Calculated properties

According to BLYP, Ba3SrZr2S4Te4 (space group Amm2, No. 38) (remark: doubtful: it includes the strain energy of another functional's geometry) has a mixing enthalpy with respect to I4/mmm Ba2ZrS2Te2 and I4/mmm Sr2ZrS2Te2 of 3.345 meV per atom.

According to r2SCAN, the (001) surface plane of Fe3Pt2Pd (space group P2/m, No. 10) (19.6 Å film) (remark: doubtful: it includes the strain energy of another functional's geometry) has a γ_surf of 1.80 J/m².

At the r2SCAN level, Co8Pd (space group I4/mmm, No. 139) shows a near-Fermi-level density of states (DOS, window half-width ≈ 0.4 eV) of 0.781 states/eV per atom, a spin polarization ratio near the Fermi energy of -68.82 % and a max. atomic spin moment ms of 1.980 μB.

At the r2SCAN+rVV10 level, the (100) surface plane of Ac4CoCl5 (space group Immm, No. 71) (4.0 Å film) shows an electron affinity (EA) of 2.51 eV.

At the HSE06 level, the (100) surface plane of CaCuAl (space group I4/mmm, No. 139) (4.3 Å film) (remark: doubtful) shows a calculated band gap of 0.25 eV.

At the PET-OMat-S (machine-learned potential) level, V_Au× (12-fold site) in LaAu9Zn3 (space group P-1, No. 2) (26-atom cell, from the pure elements) shows an energy of formation of 0.59 eV.

At the HSE06 level, the (100) surface plane of Ti2Pt (space group I4/mmm, No. 139) (11.0 Å film) shows a near-Fermi-level density of states (DOS, window half-width ≈ 0.2 eV) of 0.503 states/eV per atom.

At the MACE-MPA-0 (machine-learned potential) level, Zn3Al4Ga (space group R-3m, No. 166) (remark: doubtful: the cell and its end members may not have kept one structure) shows a mixing enthalpy with respect to R-3m Zn3Ga5 and R-3m Zn3Al5 of -0.873 meV per atom.

At the LDA level, Cr_V in NbVAl2 (space group P4/mmm, No. 123) (25% Cr) shows a near-Fermi-level density of states (DOS, window half-width ≈ 0.4 eV) of 0.727 states/eV per atom, a total magnetic moment per cell of 0.001 μB and a max. atomic spin moment ms of 0.001 μB.

According to HSE06, the (110) surface plane of Hf2NiC (space group Cmcm, No. 63) (6.5 Å film) has a near-Fermi-level density of states (DOS, window half-width ≈ 0.2 eV) of 0.359 states/eV per atom.

According to GW (G0W0 from r2SCAN), ferroelectric LiTaO3 (space group R3c, No. 161) has a calculated widest DOS gap near the Fermi level EF of 5.612 eV and a calculated highest occupied to lowest unoccupied eigenvalue gap of 5.612 eV. Experiment gives LiTaO3 (R3c) a band gap of 4.8 eV.

According to r2SCAN, the (001) surface plane of PdSnS (space group P2_13, No. 198) (12.2 Å film) has an electron affinity (EA) of 4.83 eV.

At the r2SCAN level, LiFeTi2O6 (space group R3) (remark: not the ground state) shows a magnetic moment of 0.50 μB per atom.

At the PBEsol+U level, the (11-20) surface of GdB2 (space group P6/mmm) (8.2 Å film) shows a WF of 2.94 eV.

At the rVV10 level, Cd substituting for In in Np2Pd2In (space group P4/mbm) (1 in 6) (remark: not the ground state) shows a max. atomic spin moment ms of 3.416 μB.

According to PBEsol, the (001) surface plane of Zr3CoGe2 (space group Pnma, No. 62) (5.2 Å film) has a near-Fermi-level density of states (DOS, window half-width ≈ 0.2 eV) of 0.834 states/eV per atom.

At the LDA level, Ga2Al2S2Te3Se (space group P1, No. 1) (remark: doubtful: it includes the strain energy of another functional's geometry) shows a ΔEf of -0.55 eV/atom.

At the PBEsol level, CoIrPd6Zn8 (space group I4/mmm) shows a cell volume per atom of 13.4 Å³ per atom.

At the PBEsol level, the (10-11) surface plane of HfNi6Ge6 (space group P6/mmm, No. 191) (7.6 Å film) shows a WF of 4.73 eV.

At the r2SCAN+SOC level, the (100) surface plane of RhPt2B (space group Pmmn, No. 59) (5.6 Å film) (remark: doubtful: it includes the strain energy of another functional's geometry) shows a γ_surf of 1.87 J/m².

At the SevenNet-0 (machine-learned potential) level, N_O (site 4 of 4) in MgO8Cl2 (space group P2_1/c, No. 14) (1 in 32) shows a substitution energy E_sub of 4.09 eV.

At the r2SCAN level, the (100) surface plane of ordered Mg0.4Zn0.6S (space group Imm2, No. 44) (7.7 Å film) shows a γ_surf of 0.58 J/m².

According to PBEsol, the (001) surface plane of Ti2Fe (space group I4/mmm, No. 139) (9.4 Å film) has a magnetic moment of 0.03 μB per atom.

At the HISS level, the (010) surface plane of KTlCdSnTe4 (space group I222, No. 23) (8.4 Å film) (remark: doubtful: it includes the strain energy of another functional's geometry) shows a γ_surf of 0.14 J/m².